According to r2SCAN+rVV10, a wurtzite AlN(0001) thin-film capacitor with its top and bottom Nb(111) electrodes shorted together (8 cation planes thick, bcc Nb strained to fit the film, abrupt single-domain model, planes counted from the interface that the polarization points away from) (remark: not checked against measurements; an electrode reconstructed) has a polar cation–anion off-centring along the film normal in cation layer 1 of 0.61 Å, a polar cation–anion off-centring along the film normal in cation layer 2 of 0.59 Å, a polar cation–anion off-centring along the film normal in cation layer 3 of 0.59 Å, a polar cation–anion off-centring along the film normal in cation layer 4 of 0.59 Å, a polar cation–anion off-centring along the film normal in cation layer 5 of 0.59 Å and a polar cation–anion off-centring along the film normal in cation layer 6 of 0.59 Å.
At the HISS level, the S_{Si}–Sb_{Si} pair in Si (elemental silicon) (total magnetic moment 0 μB for q = +1 and 1 μB for q = 0) (remark: it has rearranged away from the named sites; depends on the cell's size; such values missed their lab check) shows a structural relaxation energy of the q = +1 state from the atomic positions of the q = 0 state of 0.03 eV, a dimensionless Huang–Rhys coupling constant S for the defect relaxing in charge state +1 from its charge 0 geometry of 0.92, an effective harmonic phonon energy of the q = +1 potential energy curve in the +1/0 configuration coordinate diagram of 32 meV, a structural relaxation energy of the q = 0 state from the atomic positions of the q = +1 state of 0.02 eV, a dimensionless Huang–Rhys coupling constant S for the defect relaxing in charge state 0 from its charge +1 geometry of 0.81 and an effective harmonic phonon energy of the q = 0 potential energy curve in the +1/0 configuration coordinate diagram of 30 meV.
According to r2SCAN molecular dynamics, the recoil ejection of Mg from the surface of F-modified MgO(100) (O → 2 F, 2.8 per nm²), initially bare (outermost Mg atom with 4 Mg-F bonds to the surface, 16.22 eV recoil along the outward surface normal, 1.41 nm² cell, 0 K, single trajectory) has a net upward shift of the magnesium atom 46.64 fs into the trajectory of 3.56 Å and a net upward shift of the magnesium atom 56.58 fs into the trajectory of 4.01 Å.
According to r2SCAN-D4/SMD//B3LYP-D4, aqueous hydrolysis of the silicon–nitrogen bond by H2O in silicon nitride modeled as the Si(OH)3-NHSiH3 cluster (microsolvated by 2 additional waters, in pure water, associative channel) (remark: this method missed its lab check; the change with temperature is unreliable; ωB97M-V's Si-N barriers are far below those from measured etch rates) has a lg(k/s⁻¹) per bond from Eyring theory in pure H2O at 80 °C of 0.4 and a lg(k/s⁻¹) per bond from Eyring theory in pure H2O at 160 °C of 0.9.